Simulation summary

Crystal  System  Functional  Remark  Thermochemical threshold Eth(0 K) [eV]
gas-phase dissociative ionization e⁻ + SnMeEt → SnEt⁺ + CH3 + 2 e⁻  -  CCSD(T)//ωB97X-D3(BJ)  not checked against measurements  9.08
gas-phase dissociative ionization e⁻ + RhCp(C4H6) → Rh(C4H6) + Cp⁺ + 2 e⁻  ligand: butadiene  r²SCAN-D4//ωB97X-D3(BJ)  not checked against measurements  12.60
C2H3⁻ formation by dissociative electron capture in gaseous AsH2(vinyl) with loss of neutral AsH2  -  PBE0-D3(BJ)//ωB97X-D3(BJ)  not checked against measurements  2.47
gas-phase DEA reaction HNO3 + e⁻ → HONO + O⁻  parent molecule: nitric acid  B2GP-PLYP-D3(BJ)//ωB97X-D3(BJ)  not checked against measurements  1.73
gas-phase dissociative electron attachment e⁻ + AlEt3 → AlEt2⁻ + C2H5  -  PBE0-D3(BJ)//ωB97X-D3(BJ)  not checked against measurements  2.21
the gas-phase dissociative electron attachment e⁻ + CF3CH2OCF2CHF2 → CHF2CFOCH2CF3⁻ (as loosely held pieces) + F  parent molecule: 1,1,2,2-tetrafluoroethyl 2,2,2-trifluoroethyl ether  B2GP-PLYP-D3(BJ)//ωB97X-D3(BJ)  not checked against measurements  1.80
gas-phase dissociative electron attachment e⁻ + HfCp2Me → HfCp2 + CH3⁻  -  B2GP-PLYP-D3(BJ)//ωB97X-D3(BJ)  not checked against measurements; a ground state's spin is unsure  3.26
gas-phase ion-pair formation e⁻ + MoCl5(NHMe2) → MoCl5⁻ + HNMe2⁺ + e⁻  -  B2GP-PLYP-D3(BJ)//ωB97X-D3(BJ)  not checked against measurements  5.46
the gas-phase dissociative electron attachment e⁻ + Sc(vinyl)Cl2 → ScCl2⁻ + C2H3  -  ωB97M-V//ωB97X-D3(BJ)  not checked against measurements  1.94
the gas-phase ion-pair formation e⁻ + Mo(NMe2)3 → Mo(NMe2)2⁺ + NMe2⁻ + e⁻  -  ωB97M-V//ωB97X-D3(BJ)  not checked against measurements  8.52
the gas-phase dissociative electron attachment e⁻ + Si(OH)(OEt)3 → Si(OEt)3 + OH⁻  -  r²SCAN-D4//ωB97X-D3(BJ)  not checked against measurements  4.00
gas-phase ion-pair formation e⁻ + mmp → CH3OCH2C(CH3)2⁺ + O⁻ + e⁻  parent molecule: 1-methoxy-2-methyl-2-propoxyl radical  CCSD(T)//ωB97X-D3(BJ)  not checked against measurements  9.27
gas-phase EI fragmentation pathway WCl5(NH2) + e⁻ → [WCl5]⁺ + NH2 + 2e⁻  -  PBE0-D3(BJ)//ωB97X-D3(BJ)  not checked against measurements  10.80
gas-phase dissociative electron attachment e⁻ + ScHEt2 → ScEt2⁻ + H  -  CCSD(T)//ωB97X-D3(BJ)  not checked against measurements; spin-contaminated  2.39
gas-phase dissociative electron attachment e⁻ + RhCp(PH3) → Rh(PH3) + Cp⁻  -  ωB97M-V//ωB97X-D3(BJ)  not checked against measurements; a ground state's spin is unsure  1.00
Br-atom loss on electron ionization of gaseous SiH3Br (products: SiH3⁺ + Br + 2 e⁻)  -  PBE0-D3(BJ)//ωB97X-D3(BJ)  not checked against measurements  12.08